formula & case & functional & remark & result \\
\hline
an O vacancy with added N near the interface of amorphous HfO2 on amorphous In3GaZn2O8 & 0.5 Å into the amorphous In3GaZn2O8 from interface 1 & HSE06 & one site in one model; shallow levels aren't counted; the passivant doesn't stay bonded at the defect; includes a wider rearrangement of the stack; a more oxidized form may be more stable & stable charge with the Fermi level at the VBM of amorphous In3GaZn2O8 5 e \\
C on O's site with added H near the interface of amorphous Al2O3 on amorphous In3GaZn2O8 & 5.3 Å into the amorphous In3GaZn2O8 from interface 1 & TASK & one site in one model; shallow levels aren't counted; the passivant doesn't stay bonded at the defect; includes a wider rearrangement of the stack; its depth differs with its charge & stable charge with the Fermi level at the VBM of amorphous In3GaZn2O8 7 e; stable charge with the Fermi level at the CBM of amorphous In3GaZn2O8 5 e \\